| compound | system | theory | net spin on the atom (in its Voronoi cell) [electrons] |
|---|---|---|---|
| baddeleyite-type hafnium dioxide | pair made of lutetium at the hafnium position and titanium at the hafnium position, charge 0, spin 1/2, about C1 symmetry, nucleus: Lu with 7 O at 2.14 to 2.33 Å, part of the defect, 3.91 Å from the atom with the most spin | PBEsol on HSE06 geometries | 0.003 |